Sc2InY2N5 (space group Immm), at 6 GPa by DFT (PBEsol) => calculated band gap 0.45 eV
AgW2 (space group P-3m1) by DFT (PBE) => density of states within about 0.2 eV of the Fermi level 0.744 states/eV per atom, mean Fermi velocity 4.292 10⁵ m/s, Drude plasma energy (mean over directions) 5.566 eV, Drude plasma energy (in the basal plane) 5.378 eV, Drude plasma energy (along c) 5.923 eV, resistivity times mean free path, ρλ (mean over directions) 8.919 10⁻¹⁶ Ω m²
HfSn3O8 (space group Cmmm) by DFT (PBE) => longest distance from Sn to its first shell of neighbours 2.100 Å
niobium diarsenide (space group Pa-3) by r2SCAN meta-GGA (remark: doubtful: it includes the strain energy of another functional's geometry) => energy relative to the C2/m structure 694.8 meV/atom